Simulation summary

Crystal	Method	C-H distance in the transition state (breaking bond) [Å]	Magnitude of the transition state's imaginary frequency (rigid slab) [cm-1]	Net Bader charge on the adsorbate in the transition state [e]	Zero-point correction to the forward barrier [eV]
reaction Ru(MeCp)2* → Ru(cyclo[C(CH2)CHCHCHCH])(MeCp)* + H* on Ru(0001)	rev-vdW-DF2	1.44	850	-0.04	-0.14